With HSE06+D3(BJ), we obtain for an S vacancy with added 2 H near the interface of amorphous SiO2 on monolayer MoS2 (1.5 Å into the monolayer MoS2 from interface 1) (remark: one site in one model; not checked against measurements) a binding energy (positive if bound) relative to 2 separate atoms of interstitial H 0.4 Å into the monolayer MoS2 (Fermi level at the VBM of monolayer MoS2) of 1.03 eV and a binding energy (positive if bound) relative to 2 separate atoms of interstitial H 0.4 Å into the monolayer MoS2 (Fermi level at mid-gap of monolayer MoS2) of 2.03 eV.